First-principles data

Q: What does a collision-limit estimate on PBE0-D3(BJ) give for the gas-phase reaction PCl2(NHMe) → PCl2 + NHMe (remark: not checked against measurements)?
A: The log10 of an upper bound on the high-pressure rate constant in s⁻¹ (200 °C) is -15.4, the log10 of an upper bound on the high-pressure rate constant in s⁻¹ (300 °C) is -9.4 and the log10 of an upper bound on the high-pressure rate constant in s⁻¹ (400 °C) is -5.2.

Task: estimate the PBEsol ΔSCF on r2SCAN+rVV10 geometries result for a C atom (bonded to 2 O and C) of intact adsorbed EtCOOH on amorphous Al2O3 with 7.2 OH per nm² (coverage 0.90 per nm²) (remark: one small patch, and a learned potential made the glass; the surface is metastable, as it has a lower form; less sure, as electrons probably drifted into a level that the hole pulls down).
Answer: core-level C 1s binding energy (from the vacuum level of the adsorbate-free surface, calibrated to one measured line) 294.72 eV

Task: estimate the DD-PBE0 on HSE06 geometries result for Ga on Zn's site next to interstitial O in InGaZnO4 (P2/m) (Ga and Zn ordered in rows, charge 0, spin 1/2, about C1 symmetry, nucleus: Ga with 5 O at 1.81 to 2.18 Å, 1.81 Å from the atom with the most spin) (remark: this charge is never the stable one; the isotropic part lacks core polarization).
Answer: isotropic ⁶⁹Ga hyperfine coupling a -70.5 MHz and axial ⁶⁹Ga hyperfine coupling b (A∥ = a + 2b) -1.06 MHz

Q: What does ωB97M-V/C-PCM//B3LYP-D4 give for the aqueous reaction H3PO4 + Zn(OH)(OIn(OH)2(H2O))(H2O)2 → Zn(OH)(OP(O)(OH)2)(H2O)2 + In(OH)3(H2O) (1 M in pure H2O, no dissociation, no explicit solvent waters) (remark: checked against only a few measurements)?
A: The Gibbs energy of reaction at 25 °C is 21.3 kJ/mol.

Task: estimate the HISS result for V_O defect in the interface region of a-HfO2 on a-In2O3 (d = 0.7 Å from interface 2 into a-HfO2, first shell 2 Hf / 2 In) (remark: one site in one model; one charge is only metastable; a nearby site is lower; a lower state of another sort isn't counted; not converged with the cell's size; a lower structure may be missing; the same calculation in HSE06 missed its lab check).
Answer: transition level above valence band of amorphous In2O3 (+2/0) 3.99 eV

Task: estimate the r2SCAN+rVV10 result for wurtzite AlN with Sc on an Al site and O on an N site, paired, at the 180° domain wall on (21-30) (IDB* wall with one kink per 2.5 unit cells, moving by kink propagation, q = +1, defect sites (0.333, 0.667, 0) and (0.667, 0.333, 0) in the non-polar parent cell, wall area per defect 82 Å²) (remark: not checked against measurements).
Answer: barrier for the same area of wall without the defect 1.025 eV

Task: estimate the r2SCAN+rVV10 result for H2O on TiN(111) covered by a full layer of F at the positions the next N atoms would take (molecular adsorbate, areal density 1.08 nm⁻²) (remark: not checked against measurements; an idealized termination).
Answer: adsorption energy (negative if bound) -0.15 eV

Task: estimate the HSE06 result for the P21/c monoclinic phase of ZrO2 with Zn dopants at 6.25% of cation sites and charge-neutralizing O vacancies at 3.12% of sites (fully relaxed Zr30Zn2O62 supercell, one special quasi-random structure).
Answer: mean static permittivity (at fixed strain) 18.9, lowest principal static permittivity (at fixed strain) 16.2, middle principal static permittivity (at fixed strain) 19.7 and highest principal static permittivity (at fixed strain) 20.8

Task: estimate the r2SCAN result for a Zn atom (bonded to 5 O; 2.97 Å from the defect) at an O vacancy holding one H (charge +1; as H on metal; the missing O was bonded to 2 In and 2 Zn; nearest metals Zn at 2.0 Å, In at 2.3 Å, Zn at 2.4 Å, In at 2.5 Å and Zn at 2.9 Å) in amorphous In-Ga-Zn oxide (In:Ga:Zn = 5:1:6) (remark: such values missed their lab check; a learned potential made the glass).
Answer: quadrupole coupling C_Q of ⁶⁷Zn -18.8 MHz and field-gradient asymmetry η 0.34

Task: estimate the r2SCAN+rVV10 result for the reaction Si-N + HF → Si-F + H-N of one molecule with one Si-N bond in amorphous SiOCN with 11% H (modelled as Si40O40N18C10H14) (at one 1.72 Å bond picked as typical, with the attacked Si bonded to 2 O and 2 N, and the leaving N to 3 Si at angles of 118° and 118° to the bond) (remark: the glass is a bond-switching model; the attacked bond doesn't fully break).
Answer: zero-point correction to the reaction energy (from the free gas and the empty glass) 0.13 eV

Task: estimate the r2SCAN+rVV10 result for a surface Si atom (bonded to 3 Si, and to O of the adsorbate; level with the adsorbate-free surface's top heavy atom) beside reacted acetylacetone (enol) (turned into C5H9O2 (with H from the slab, on Si)) on Si(111) with a full monolayer of H, one bound to each top Si atom (coverage = 0.87/nm2) (remark: other products may be lower).
Answer: shortest bond length Si-Si 2.34 Å, longest bond length Si-Si 2.36 Å and bond length Si-O (to the adsorbate) 1.67 Å

Task: estimate the optB88-vdW//rev-vdW-DF2 result for the reaction Ru(C6H6)(chd)* → Ru(cyclo[CCHCHCHCHCH])(chd)* + H* on Ru(0001) precovered with 1.3 chd per nm² (1.59 nm² cell, chd: 1,3-cyclohexadiene) (remark: the same calculation in rev-vdW-DF2 missed its lab check on clean surfaces' barriers; the search may have missed a lower arrangement of the layer).
Answer: activation barrier from the adsorbed reactant 0.60 eV and energy of the transition state less that on the clean surface, both relative to the gas 0.33 eV

Q: What does RPBE give for the vacancy-mediated Al self-diffusion jump in nickel monoaluminide (Pm-3m) (jump vector (1, 0, 0) in fractional coordinates, jump length 2.86 Å) (remark: not checked against measurements)?
A: The energy barrier is 1.29 eV.

Q: What does PBEsol + transition-state theory with r2SCAN vibrations give for CuAl (C2/m) (stoichiometric, monoclinic cell with β = 125°) (remark: the same calculation in r2SCAN missed its lab check on diffusion in compounds; leaves out a mechanism that could be faster; a lower path may exist)?
A: The Arrhenius activation energy at 300 °C of the net-transport (not tracer) diffusivity of Cu (along a) is 1.69 eV, the log10 of the net-transport (not tracer) diffusivity of Cu in cm²/s at 100 °C (along a) is -23.8, the log10 of the net-transport (not tracer) diffusivity of Cu in cm²/s at 300 °C (along a) is -15.8 and the log10 of the net-transport (not tracer) diffusivity of Cu in cm²/s at 400 °C (along a) is -13.6.

Q: What does RPBE//rev-vdW-DF2 give for CH3OH adsorbed on the Co/Si-terminated CoSi2(110) surface (remark: the same calculation in rev-vdW-DF2 missed its lab check)?
A: The adsorption energy (negative if bound) is -0.18 eV and the formation energy (against CH4(g), H2O(g) and H2(g)) is 1.11 eV.

Task: estimate the LAK on r2SCAN geometries result for an O atom (bonded to 2 In and 2 Zn; 3.30 Å from the defect) at an O vacancy holding two H (charge +2; as one H on metal and a hydroxyl; the missing O was bonded to 3 In and 1 Zn; nearest metals Zn at 1.9 Å, In at 2.2 Å, In at 2.2 Å, In at 2.7 Å and Zn at 3.3 Å) in amorphous indium-zinc oxide (1:1 In:Zn) (remark: such values missed their lab check; a learned potential made the glass; the structure isn't a minimum in HSE06).
Answer: quadrupole coupling C_Q of ¹⁷O -1.62 MHz

Task: estimate the r2SCAN result for Si-site Ir in low quartz (silica) (net spin moment: 2 μB for charge +1, 3 μB for charge 0, metastable defect configuration for charge +1) (remark: such values missed their lab check).
Answer: relaxation energy (charge +1, from the geometry of charge 0) 1.05 eV, Huang Rhys factor (charge +1, from the geometry of charge 0) 39, effective phonon energy (charge +1, along the +1/0 configuration coordinate) 20 meV, relaxation energy (charge 0, from the geometry of charge +1) 1.14 eV, Huang Rhys factor (charge 0, from the geometry of charge +1) 38 and effective phonon energy (charge 0, along the +1/0 configuration coordinate) 23 meV

Q: What does PBEsol + a Boltzmann size-effect model give for YAu2 (I4/mmm) (averaged over orientations, single crystal with fully diffuse surfaces) (remark: not checked against measurements; its bulk resistivity comes from a calculation that missed its lab check)?
A: The square-wire resistivity at 295 K (5 nm wide) is 40.9 μΩ cm, the square-wire resistivity at 295 K (10 nm wide) is 25.5 μΩ cm, the square-wire resistivity at 295 K (20 nm wide) is 17.6 μΩ cm and the square-wire resistivity at 295 K (50 nm wide) is 13.0 μΩ cm.

Q: What does r2SCAN give for P at the Mo(110)/TaN(0001) coincidence interface with Ta-terminated WC-type TaN (solute coverage 1 atom per 1.05 nm², 15:14 coincidence cell, 0.4° rotation, TaN strained 1.4% and -0.7%) (remark: not checked against measurements; an idealized interface, with no sites tried inside the TaN; the host has moments that may be an artifact)?
A: The free-surface segregation energy from a substitutional site in bulk Mo (negative if bound) (solute on the TaN fracture surface) is -2.75 eV.

Q: What does PBEsol give for Hf0.5Zr0.5O2:Al,Ta (3.12 and 3.12 cat%, respectively) in the monoclinic P21/c phase (fully relaxed Hf15Zr15AlTaO64 supercell, one special quasi-random structure) (remark: not checked against measurements)?
A: The shortest edge of the pseudocubic cell is 5.099 Å, the middle edge of the pseudocubic cell is 5.165 Å and the longest edge of the pseudocubic cell is 5.284 Å.

Task: estimate the scalar-relativistic ωB97M-V result for an isolated Si⁰–Sn⁰ atom pair (b = 0 trajectory on the lowest electronic state found, as a function of relative translational energy) (remark: not checked against measurements).
Answer: distance of closest approach (at 1000 eV) 0.549 Å and distance of closest approach (at 3000 eV) 0.3713 Å

Q: What does r2SCAN+rVV10 give for Pca2₁ ZrO2 with 9.38% Cd on cation sites, compensated by vacancies on 4.69% of O sites (fully relaxed Zr29Cd3O61 supercell, one special quasi-random structure) (remark: not checked against measurements; the polar phase is strongly distorted)?
A: The mean optical permittivity is 4.94.

Task: estimate the PW6B95-D3(BJ)//ωB97X-D3(BJ) result for the gas-phase ligand exchange SiH(CH3)3 + Zn(C2H5)2 → Si(CH2CH3)(CH3)3 + ZnH(C2H5) (remark: not checked against measurements).
Answer: activation enthalpy at 298 K (from separated reactants, singlet path) 135.6 kJ/mol

Q: What does LAK on r2SCAN geometries give for In2O3 (Ia-3) with Ti on 6.25% of the In sites (1.9×10²¹ cm⁻³) (periodic array of neutral dopants, site beside 6 O, at the undoped r2SCAN lattice, site symmetry 2, no spin-orbit coupling) (remark: not checked against measurements; another form is close in energy, and other methods may prefer it)?
A: The mean energy of the Ti d level in the conduction band (above the valence band edge) is 4.08 eV, the bottom of the Ti d level in the conduction band (above the valence band edge) is 3.80 eV, the top of the Ti d level in the conduction band (above the valence band edge) is 4.69 eV, the filling of the Ti d level in the conduction band is 0.0 % and the share on Ti of the Ti d level in the conduction band is 74 %.

Q: What does r2SCAN+rVV10 give for monoclinic (P21/c) Hf0.5Zr0.5O2 with Ba on 3.12% of the cation sites and compensating vacancies on 1.56% of the O sites (clamped to the polar phase's (001) plane at -2% biaxial strain, in its own lowest orientation, one quasi-random Zr16Hf15BaO63 cell)?
A: The mean Born effective charge of Ba is 2.90 e, the mean Born effective charge of Hf is 5.19 e, the mean Born effective charge of Zr is 5.25 e and the mean Born effective charge of O is -2.61 e.

Task: estimate the rev-vdW-DF2 result for Ga in place of one Al atom in the top plane of the Al-terminated RuAl(100) surface.
Answer: height of Ga above the clean surface's top atoms 0.08 Å, displacement of Ga from the lattice site 0.08 Å, distance from Ga to the nearest Ru 2.50 Å, distance from Ga to the nearest Al 2.91 Å, Bader charge of Ga 0.20 e and largest displacement of a host atom 0.01 Å

Q: What does one-shot HSE06 on r2SCAN+rVV10 orbitals and geometries give for a vacuum-separated HfO2 (111) slab containing 5 cation planes and constructed from the non-centrosymmetric orthorhombic structure (space group Pca2_1) (top and bottom surfaces each with 1 adsorbed HF per 45 Å² cell, polar direction c) (remark: not checked against measurements; sensitive to the arrangement of H; the k-mesh can miss a band edge)?
A: The ionisation energy (polarization's positive face) is 6.30 eV, the ionisation energy (polarization's negative face) is 8.49 eV, the electron affinity (polarization's positive face) is 2.00 eV, the electron affinity (polarization's negative face) is 4.19 eV and the theoretical band gap (counting any surface states) is 4.30 eV.

Task: estimate the PBE0-D3(BJ) result for the gas-phase reaction Ba(EtCp)2 → Ba(EtCp) + EtCp (remark: not checked against measurements).
Answer: bond dissociation enthalpy at 298 K 358.4 kJ/mol and reaction entropy at 298 K and 1 bar 202 J/(mol K)

Q: What does transition-state theory on HSE06-D3(BJ)//r2SCAN+rVV10 give for the reaction [C2H3O2]* + HfCpCl3 → Cl* + [C2H3O2]Hf(C5H5)Cl2 (HfCpCl3 = trichloro(cyclopentadienyl)hafnium) at a full inhibitor layer of acetic acid (bound by AcOH + NH2* → C2H3O2* + NH3; 4.3 per nm²), less one molecule per cell, on a-Si3N4 with 4.3 NH2/nm² and 4.3 NH/nm² (supercell area 1.16 nm², p_gas = 10 Pa) (remark: not checked against measurements; its edge-sharing tetrahedra may be unusually reactive; one patch of a glass that a learned potential made; the slab has a lower form; with estimated vibrations)?
A: The log10 of the rate constant of the reaction from the adsorbed state in s⁻¹ (250 °C) is -7.8.

Q: What does r2SCAN on r2SCAN+rVV10 geometries give for paired Sr_Hf and V_O at the 180° DW on (100) in o-HfO2 (Pca2_1) (with the tetragonal pattern reversed and the polar layers in register, charge 0, defect at (0, 0, 0) and (0.25, -0.25, 0.25) of the non-polar parent's cell, 3-fold O site, one defect per 51 Å² of wall, wall moving with oxygen crossing the cation plane) (remark: not checked against measurements; the wall slides freely from some places; the top may be too high, as the path runs back on itself)?
A: The highest overall climb for the wall to pass the defect (easier direction) is 1.450 eV and the highest overall climb for the wall to pass the defect (harder direction) is 1.470 eV.

Q: What does HSE06 on r2SCAN geometries give for an In atom (bonded to 6 O; 3.89 Å from the defect) at an O vacancy (charge +2; the missing O was bonded to 1 Ga and 2 Zn; nearest metals Zn at 2.4 Å, Zn at 2.5 Å, Ga at 2.7 Å, In at 2.9 Å and Ga at 3.4 Å) in a-In–Ga–Zn–O with cation ratio In:Ga:Zn = 5:1:3 (remark: such values missed their lab check, which had only other elements; a learned potential made the glass; the sign means little, as η is near 1)?
A: The quadrupole coupling C_Q of ¹¹⁵In is -139 MHz.

Task: estimate the ωB97M-V//ωB97X-D3(BJ) result for the gas-phase dissociation SiMe2(OEt)⁻ → SiMe(OEt)⁻ + CH3 (remark: not checked against measurements).
Answer: dissociation energy at 0 K 3.13 eV